DFT results

kyanite-type Al2GeO5 (P-1), fluorine incorporated on the oxygen sublattice (F(O)), site 2i at 0.32 0.12 0.32, in the growth that favours it most by r2SCAN with HSE06 band edges -> defect formation energy at the valence band maximum (q = +1) -2.27 eV, defect formation energy at the valence band maximum (q = -1) 8.70 eV
FeRuO4 (P21/c), (11-1) surface, ending in 0.75 O (out of O) over FeRuO2, from the bulk band edges by hybrid DFT (HSE06) -> conduction band minimum below the vacuum level 5.83 eV